Calculations on V10InGa (space group C2/m) ((100) in-plane biaxial strain of -1%) with PET-OMAD-S (machine-learned potential) yield a strain energy Es of 2.296 meV/atom and an average in-plane normal stress (+ tensile, − compressive) of -2.650 GPa. With GAM, we obtain for stannite Cu2HgSnSe4 (strained +4.5% in shear between [001] and [110]) a strain energy Es of 4.495 meV/atom and a shear stress component of 1.166 GPa. With DFT (PBEsol), we obtain for Cs4TlCl5 (space group I4) (-1.2% [100] uniaxial strain) a strain energy Es of 0.379 meV/atom and an axial stress under uniaxial loading (tensile positive) of -0.258 GPa. With DFT (r2SCAN), we obtain for Ba3Lu4O9 (space group R3) (strained +2.25% in shear between [1-100] and [0001]) a strain energy Es of 1.130 meV/atom and a shear stress component of 0.992 GPa. With DFT-LDA, we obtain for indium monoxide (space group I4/mmm) ((001) in-plane biaxial strain of +2%) a strain energy Es of 7.638 meV/atom and an average in-plane normal stress (+ tensile, − compressive) of 3.588 GPa. Calculations on La6As3P (space group Cm) (+1% [100] uniaxial strain) with SevenNet-0 (machine-learned potential) yield a strain energy Es of 0.290 meV/atom and an axial stress under uniaxial loading (tensile positive) of 0.295 GPa. Calculations on LaScTa2O8 (space group C2) ((100) in-plane biaxial strain of -3%) with DFT (r2SCAN) yield a strain energy Es of 22.92 meV/atom and an average in-plane normal stress (+ tensile, − compressive) of -10.38 GPa. With AM05, we obtain for Hg3In3As2PSe3 (space group Cm) ((010) biaxial strain, ε∥ = +4.5%, ε⊥ = 0) a strain energy Es of 41.67 meV/atom and an average in-plane normal stress (+ tensile, − compressive) of 4.650 GPa.